1. AgIn5Te8 (P-42m): r2SCAN+rVV10 per-axis rms displacement of Ag atoms from equilibrium at 298 K 0.181 Å, per-axis rms displacement of In atoms from equilibrium at 298 K 0.133 Å, per-axis rms displacement of Te atoms from equilibrium at 298 K 0.131 Å